DFT results

CsKLiSb (P2₁/m) was studied in AM05, where its calculated band gap equals 1.01 eV.

In experiments on unstrained La2O3 (P-3m1), the band gap is 5.4 eV. Within GW (G₀W₀@PBE), hexagonal La2O3 (P-3m1) (+2% biaxial strain in the (11-20) plane) is found to have a calculated band gap of 5.63 eV.

Experimentally, unstrained ZrSi (phase not stated) has a band gap of 0 eV (metallic, no gap). beta-ZrSi (Cmcm) (+1.5% uniaxial strain along [100]) was studied in r²SCAN, where its calculated band gap equals 0.00 eV.

Sc₂Ir₃Pb₂ (R3m) (using the Sc₂Ir₃Sn₂ cell parameters) was studied in GGA-PBEsol, where its calculated band gap equals 0.00 eV.

Within HSE, ordered Cs₀.₅Rb₀.₅CdSb₀.₅As₀.₅ (P1) is found to have a calculated band gap of 0.49 eV.

IrPt₅ (C2/m) (pressurized to 4 GPa) was studied in GGA-PBEsol, where its calculated band gap equals 0.00 eV.

Sc₃TlC (Pm3̄m) was studied in optB88-vdW, where its calculated band gap equals 0.00 eV.

Zr₂CrAu (P4/mmm) (using the Zr₂MoAu cell parameters) was studied in HSE, where its calculated band gap equals 0.00 eV.

Cu₂AlBS₄ (C2) was studied in TASK, where its calculated band gap equals 2.56 eV.

TaNb2As3 (Immm) (at 3 GPa) was studied in GGA-PBEsol, where its calculated band gap equals 0.00 eV.

Within LDA, TiSi₂O₆ (C2) (+3.6% shear, axes [001] and [010]) is found to have a calculated band gap of 4.22 eV.

ordered Ba₀.₂₅Ca₀.₇₅O (Cmmm) (pressurized to 1.5 GPa) was studied in HSE12s, where its calculated band gap equals 4.55 eV.

Within r2SCAN50, CaZnSiGeN4 (I-4) is found to have a calculated band gap of 6.59 eV.

Ru₇Co (Fm3̄m) ((001) plane strained biaxially by -0.8%) was studied in HSE, where its calculated band gap equals 0.00 eV.

Within HSE, WZnSi₂ (I4̄m2) (using the WZnAl₂ cell parameters) is found to have a calculated band gap of 0.00 eV.

LuOF (R3̄m) (using the TbOF cell parameters) was studied in r²SCAN, where its calculated band gap equals 5.41 eV.

Within HSE, Ti3Si5C8 (P3m1) (+2% biaxial strain in the (11-20) plane, other dimensions held) is found to have a calculated band gap of 1.39 eV.

HfTi₂SnS₈ (P3m1) (pressurized to 1 GPa) was studied in B3PW91, where its calculated band gap equals 1.52 eV.

C₄H₃OsO₄P (Cc) (using the C₄H₃FeO₄P cell parameters) was studied in HSE06+D3, where its calculated band gap equals 4.14 eV.

In experiments on unstrained Se (P3121), the band gap is 1.8 eV (298 K). Within SCAN+rVV10, trigonal Se (P3121) (+4.5% shear strain between [11-20] and [0001]) (remark: doubtful: it relaxed to a cell whose proportions differ from the given one's by over 8%) is found to have a calculated band gap of 0.94 eV.

Within TASK, ordered HgS₀.₇₅Te₀.₁₂₅Se₀.₁₂₅ (Pm) (remark: doubtful: the gap is so narrow that the bands may be crossed or inverted) is found to have a calculated band gap of 0.14 eV.

Within HSE, NaBaLaBr₆ (P3) ((0001) plane strained biaxially by +1%) is found to have a calculated band gap of 5.15 eV.

Within LDA+SOC, W₃NbSe₈ (P6̄m2) is found to have a calculated band gap of 0.00 eV.

InBPSb (P3m1) was studied in WC, where its calculated band gap equals 0.18 eV.

Ni₇Cu₂ (C2/m) (using the Pd₇Cu₂ cell parameters) was studied in BEEF-vdW, where its calculated band gap equals 0.00 eV.

Hf₃Zr₃PdSb₂ (P6̄2m) ((0001) plane strained biaxially by +3%) was studied in SCAN, where its calculated band gap equals 0.00 eV.

Within GGA-PBEsol, CeRhNiSnSb (P4/nmm) is found to have a calculated band gap of 0.00 eV.

HfMo3Se2Te6 (P3m1) was studied in vdW-DF2, where its calculated band gap equals 0.00 eV.

RbNaMnH6 (F-43m) (on the lattice of KNaMnH6) was studied in HSE, where its calculated band gap equals 4.06 eV.

Within PBE0, Cd₂Sn₃O₈ (C2/m) is found to have a calculated band gap of 3.57 eV.

BAlAs2 (P3m1) was studied in HSE, where its calculated band gap equals 0.72 eV.

Within GGA-PBEsol, Y2Cr3Al (R-3m) is found to have a calculated band gap of 0.00 eV.